{"compound": "Al11Ba(101) slab", "space_group": "I4_1/amd", "method": "DFT-r2SCAN", "surface energy [J/m²]": 0.81}
{"compound": "Cr5W3(100) slab", "space_group": "Amm2", "system": "no spin", "method": "DFT-PBEsol", "surface energy [J/m²]": 3.80}
{"compound": "GdO(111) slab", "space_group": "Fm-3m", "method": "DFT-r2SCAN", "surface energy [J/m²]": 0.81}
{"compound": "MoTaB(111) slab", "space_group": "Cmcm", "method": "DFT-r2SCAN", "surface energy [J/m²]": 3.15}
{"compound": "ZnCuAgSiTeS3(011) slab", "space_group": "P1", "method": "DFT-r2SCAN", "surface energy [J/m²]": 0.39}
{"compound": "SnFeRu2(111) slab", "space_group": "Fm-3m", "method": "DFT-r2SCAN", "surface energy [J/m²]": 2.34}
{"compound": "InHf24Si15(010) slab", "space_group": "Imm2", "method": "DFT-r2SCAN", "surface energy [J/m²]": 2.42}
{"compound": "PtTi3C(11-20) slab", "space_group": "R-3c", "method": "DFT-r2SCAN", "surface energy [J/m²]": 2.50}
{"compound": "Ba3Sb4(101) slab", "space_group": "Fdd2", "method": "r2SCAN+rVV10", "surface energy [J/m²]": 0.52}
{"compound": "ThGeTe(001) slab", "space_group": "I4/mmm", "method": "r2SCAN+rVV10", "surface energy [J/m²]": 0.43}
{"compound": "GaTi6Si(0001) slab", "space_group": "P-6m2", "method": "DFT-r2SCAN", "surface energy [J/m²]": 2.11}
{"compound": "CuBiOS(103) slab", "space_group": "P4/nmm", "method": "r2SCAN+rVV10", "remark": "may be polar", "surface energy [J/m²]": 0.85}